DFT results

According to DFT (PBEsol), SrLaIr2Ge4 (Amm2) has a calculated band gap of 0.00 eV.
At the r2SCAN+D3(BJ) level, a neutral S vacancy in Hf2S2Se4Ti (P-3m1) (36 atoms per supercell) (remark: doubtful: the average over energy may be far from the value at the Fermi level itself, and can even change the other way) shows a mean density of states in a window of roughly ±0.4 eV centred on EF of 0.300 states/eV per atom.
At the r2SCAN meta-GGA level, a (001)-oriented surface of InSn2 (I4/mmm) (thickness t = 14.7 Å) shows a workfunction of 4.12 eV.
According to r2SCAN meta-GGA, a neutral Pt vacancy in Ba3O4Pt (I4/mmm) (32 atoms per supercell) (remark: doubtful) has a net spin magnetic moment per cell of 0.205 μ_B and a maximum local spin moment of 0.081 μ_B.
At the PET-MAD-S 1.6 (machine-learned potential) level, GaLaRh (P4/nmm) shows an elastic modulus C44 of 22.93 GPa, a VRH Poisson's ratio of 0.266, a polycrystalline longitudinal elastic wave velocity vl of 3.381 km/s, a vt (polycrystal) of 1.909 km/s and an elastic Debye temperature θD of 223.0 K.
According to HSE06 hybrid DFT, a (101)-oriented surface of Bi4PdRh (P4/mmm) (thickness t = 3.9 Å) has a calculated band gap of 0.00 eV.
At the r2SCAN meta-GGA level, a neutral interstitial H atom in Br9Cs5Nb2S4 (Immm) (40 atoms per supercell) shows a net spin magnetic moment per cell of 1 μ_B and a maximum local spin moment of 0.405 μ_B.
According to vdW-DF-C09, a (110)-oriented surface of Ba2MnO6Po (Fm-3m) (thickness t = 8.7 Å) (remark: not the ground state) has a workfunction of 3.76 eV.
According to HSE06 hybrid DFT, Br2Cl4CsRbTe (I-4m2) has an excess enthalpy over a mechanical mixture of I4/mmm Cs2TeCl4Br2 and I4/mmm Rb2TeCl4Br2 of 1.369 meV atom⁻¹.
According to vdW-DF, Au2CoCuSn4 (P2/m) has a mean density of states in a window of roughly ±0.4 eV centred on EF of 0.505 states/eV per atom.
At the HSE06 hybrid DFT level, a (100)-oriented surface of La2N3OTa (Immm) (thickness t = 7.9 Å) shows a mean NN distance of 2.134 Å, a z_max − z_min of the slab's atomic positions of 6.427 Å and a separation of the closest pair of atoms of 1.963 Å.
At the optB88-vdW level, a neutral Si-on-Cu antisite in La2CuZnSi2 (P-6m2) (24-atom cell, from the pure elements) (remark: doubtful: it includes the strain energy of another functional's geometry) shows an E_f of -0.91 eV.
At the MACE-MPA-0 (machine-learned potential) level, Ca3Ga3Ge2Pd (P-62m) shows a softest optical mode frequency at q = 0 (negative if unstable) of 76.31 cm^-1.
At the r2SCAN meta-GGA level, Fe incorporated on the Co sublattice in CoLaN3 (C2/m) (8.33% Fe doping) (remark: doubtful) shows a net spin magnetic moment per cell of 1 μ_B and a maximum local spin moment of 1.682 μ_B.
According to PBEsol+DMFT, a (100)-oriented surface of CuF3Tl (I4/mcm) (thickness t = 5.9 Å) has a largest persistent d-electron local moment in the paramagnet of 0.942 μ_B and a largest equal-time local magnetic moment of any d shell of 0.977 μ_B.
According to DFT (PBEsol), a two-dimensional crystal of In6S2Se3Te (remark: doubtful) has an ionization energy of 5.71 eV.
According to r2SCAN meta-GGA, CdHgSSe (Pmn21) has a formation energy of -0.50 eV per atom.
According to DFT (PBEsol), a neutral Ga-on-Al antisite (site 3 of 3) in Al4Ba2Ga3Ge (P-4m2) (40 atoms per supercell) has a mean density of states in a window of roughly ±0.4 eV centred on EF of 0.273 states/eV per atom.
According to r2SCAN meta-GGA, LaRu2B2 (Fddd) has a calculated band gap of 0.00 eV.
According to DFT (PBEsol), BaF6NiSr (P3m1) has a net magnetization of 0.22 μ_B/atom.
At the r2SCAN meta-GGA level, Sn9SrY2 (P4/mmm) (remark: doubtful: the k-mesh, or the interpolation on it, may be too coarse) shows a length of lattice vector a of 4.776 Å and a unit-cell edge length c of 14.02 Å.
At the DFT (PBEsol) level, O8RuTaTiV (Imm2) shows a cell volume per atom of 10.6 Å^3/atom.
At the r2SCAN meta-GGA level, Sc incorporated on the Y sublattice (next to 6 Te) in PtTe4Y5 (Fmmm) (on 1 of 15 sublattice sites) shows a mean density of states in a window of roughly ±0.4 eV centred on EF of 0.582 states/eV per atom.
At the HSE06+D3(BJ) level, Bi incorporated on the Mo sublattice (site 3 of 3) in Mo3S2Te6W (Pm) (on 1 of 6 sublattice sites) shows a substitution energy of 2.79 eV.
At the HSE06 hybrid DFT level, a neutral N vacancy (site 1 of 5) in Sc3In3Ga2N8 (C2/m) (48-atom cell, from the pure elements) (remark: doubtful: it includes the strain energy of another functional's geometry) shows an E_f of 2.66 eV.
According to AM05, a neutral Ge vacancy in TaGe2 (P3112) (27-atom cell, Ge-rich) (remark: doubtful: it includes the strain energy of another functional's geometry) has an E_f of 1.71 eV.
At the DFT-LDA level, a neutral vanadium-on-Ir antisite (site 1 of 2) in CrIr6V (P-6m2) (24-atom cell, μi = μi(pure element)) (remark: doubtful: it includes the strain energy of another functional's geometry) shows an E_f of -0.17 eV.
According to TM, a (100)-oriented surface of CoPPd (P4/nmm) (thickness t = 7.1 Å) (remark: doubtful) has a mean density of states in a window of roughly ±0.2 eV centred on EF of 0.576 states/eV per atom.
At the DFT (PBEsol) level, a neutral O vacancy in CuFHO (P21/c) (32-atom cell, μi = μi(pure element)) shows an E_f of 2.84 eV.
According to PET-OMat-S (machine-learned potential), TaAs2 (tantalum diarsenide) (I4/mmm) has an elastic modulus C44 of 70.56 GPa, a VRH Poisson's ratio of 0.233, a polycrystalline longitudinal elastic wave velocity vl of 4.655 km/s, a vt (polycrystal) of 2.747 km/s and an elastic Debye temperature θD of 352.4 K.
At the r2SCAN+SOC level, a sheet of TaMo4S10 (Cm) (1 layer) (remark: doubtful: it includes the strain energy of another functional's geometry) shows a formation energy of -1.02 eV per atom.
At the HSE06 hybrid DFT level, the (010) surface of GaAl2As3 (Cmc21) (10.4 Å film) shows a calculated minimum direct band gap of 2.093 eV.